{"formula": "wurtzite gallium(III) nitride", "sg": "P6₃mc", "case": "nearest-neighbor As_N–P_N pair, charge +1, spin 1/2, about C1 symmetry, nucleus: Ga with 3 N at 1.92 to 1.93 Å and 1 P at 2.28 Å, 5.04 Å from the atom with the most spin", "xc": "r2SCAN on HSE06 geometries", "quadrupole coupling eQVzz/h of ⁶⁹Ga [MHz]": 21.3, "net spin on the atom (in its Voronoi cell) [electrons]": 0.051}
{"formula": "β-gallium(III) oxide", "case": "nearest-neighbor Fe_Ga–Li_Ga pair, charge +1, spin 3, on the Ga site with 4 O at a mean 1.84 Å and the Ga site with 6 O at a mean 2.00 Å, about C1 symmetry, nucleus: Ga with 4 O at 1.82 to 1.90 Å, 5.42 Å from the atom with the most spin", "xc": "r2SCAN on HSE06 geometries", "remark": "the sign means little, as η is near 1", "quadrupole coupling eQVzz/h of ⁶⁹Ga [MHz]": 21.5}